Compound	Symmetry	Case	Method	Remark	Result
YbGaSn	P63/mmc	-	r2SCAN meta-GGA	-	net magnetization 0.00 μ_B/atom
Pb2MoO5	C2/m	-	rev-vdW-DF2	-	net magnetization 0.00 μ_B/atom
SrThO3	R3c	-	HSE06 hybrid DFT	-	calculated smallest direct gap 5.22 eV
ordered K0.75Na0.25SrBi	P-3m1	-	r2SCAN meta-GGA	-	ΔHf -0.87 eV per atom
ThSbSe	P4/nmm	-	r2SCAN+rVV10	-	average volume per atom 26.6 A^3/atom
RbGeF3	Amm2	-	r2SCAN meta-GGA	-	calculated electronic band gap 4.58 eV
Rb2K2ZnSb2	R-3m	-	r2SCAN+rVV10	-	average volume per atom 43.8 A^3/atom
Nd4Ti4O9Se5	Amm2	-	r2SCAN meta-GGA	-	average volume per atom 17.4 A^3/atom
Cs3NbSe2S2	Fmm2	-	Boltzmann transport with scattering in proportion to the density of states (r2SCAN's bands fitted to HSE06's, with spin-orbit coupling)	-	Seebeck coefficient at 600 K and an electron concentration of 10²¹ cm⁻³ with a scattering rate proportional to the density of states -33 μV K⁻¹; thermopower at 600 K for hole doping of 10²¹ cm⁻³ in the DOS scattering model 84 μV K⁻¹
LaNi3H6	R-3m	-	r2SCAN meta-GGA	-	D_calc 6.45 g/cc; signed distance to the hull of all other phases (positive above) 226 meV atom⁻¹; E_coh per atom 3.38 eV per atom; density of states at the Fermi energy 0.30 per eV per atom
Sc2ON	Fd-3m	-	r2SCAN meta-GGA	-	net magnetization 0.00 μ_B/atom
LuCuSe2	P3m1	-	r2SCAN meta-GGA	-	electron band mass 0.71 mₑ
K2Mg2O3	P21/c	-	r2SCAN+rVV10	-	calculated electronic band gap 3.72 eV
CsNbO2F2	P31m	-	r2SCAN meta-GGA	-	pressure coefficient of the mean refractive index 24.27 10⁻³ per GPa; largest stress-optical coefficient 24.5 per TPa; largest longitudinal-mode acousto-optic figure of merit 71.9 10⁻¹⁵ s³/kg; highest value of the Brillouin figure n⁷p²/(ρv) 739.6 10⁻⁹ m² s/kg
Ti4C2H3	P3m1	-	r2SCAN meta-GGA	-	calculated electronic band gap 0.00 eV
BeNF7	Cmc21	-	r2SCAN+rVV10	-	ΔHf -1.45 eV per atom
YIr3GaSi	C2/m	-	DFT (PBEsol)	-	average volume per atom 16.3 A^3/atom
Ca2AlTaO6	R-3	-	r2SCAN meta-GGA	-	average volume per atom 11.1 A^3/atom
HgBeGeSe4	I-4	-	strained cells' stresses (r2SCAN+rVV10)	-	longitudinal elastic constant supplied to AMSET 79 GPa
Th2NiC2	I4/mmm	-	phonons alone in PBEsol, at 300 K	-	electron mean free path λ (300 K) 12.7 nm
RbCa2Ta3O10	P4/mmm	-	r2SCAN meta-GGA	-	ΔHf -3.14 eV per atom
TiAuCd6	P4/nmm	-	r2SCAN+rVV10	-	ΔHf -0.10 eV per atom
NaBiP2S6	P21	-	r2SCAN meta-GGA	-	D_calc 3.51 g/cc; signed distance to the hull of all other phases (positive above) 6 meV atom⁻¹; E_coh per atom 3.36 eV per atom
Pb3CdI8	R-3m	-	r2SCAN, of the electrons alone	-	optical anisotropy Δn 0.271; RI 2.343
La3Ta2N6	I4/mmm	-	r2SCAN meta-GGA	-	Drude plasma frequency calculated with r2SCAN 2.83 eV; r2SCAN resistivity of a square wire of width 8 nm at 300 K 49.8 μΩ cm; phonon contribution to the resistivity at 77 K (Ziman formula, r2SCAN meta-GGA) 5.69 μΩ cm; temperature coefficient of resistivity (TCR) due to electron-phonon scattering at 300 K, calculated with r2SCAN 0.423 % per K; r2SCAN Drude scattering time τ at 300 K 11.9 fs; resistivity anisotropy ρ_max/ρ_min (r2SCAN) 110.19
Mg2NiH4	I41/a	carriers: electrons	a calculation of masses (PBEsol's bands fitted to HSE06's, without spin-orbit coupling)	-	HSE06 minimum direct CB1–CB2 splitting near the CBM 0.00 eV
Hg2Ta2O7	Imma	-	r2SCAN meta-GGA	-	net magnetization 0.00 μ_B/atom
LiCuZrS3	Cmcm	-	r2SCAN with independent particles and HSE06's gap	-	photovoltaic efficiency limit for an absorber thickness of 50 nm 12.1 %
MoGaGe	Fdd2	-	r2SCAN meta-GGA	-	net magnetization 0.00 μ_B/atom
Mg(SeCN)2	C2/m	-	r2SCAN+rVV10	-	average volume per atom 19.2 A^3/atom
Sr2ScAsO6	P-3m1	-	r2SCAN meta-GGA	without LO-TO splitting	highest phonon wavenumber at q = 0 (without LO–TO splitting) 863 1/cm
RbKPdTe2	Pmmn	-	r2SCAN+rVV10	-	ΔHf -0.93 eV per atom